Compound  Symmetry  System  Method  Result
K<sub>2</sub>PuCl<sub>6</sub>  C2/m  -  r2SCAN  largest local spin magnetic moment μ<sub>spin</sub> 4.346 μB
Pb<sub>2</sub>Sn<sub>2</sub>HgS<sub>5</sub>  Cm  biaxially strained by +1% in the (001) plane  PBEsol  theoretical lowest direct band-gap energy E<sub>dir</sub> 0.409 eV
BaOsSbO<sub>6</sub>  P312  -  MS2  net magnetic moment μ 0.3 Bohr magnetons per atom
Mn<sub>4</sub>NiIr<sub>3</sub>  I4/mmm  -  PBEsol+DMFT  theoretical band gap E<sub>g</sub> 0.0 eV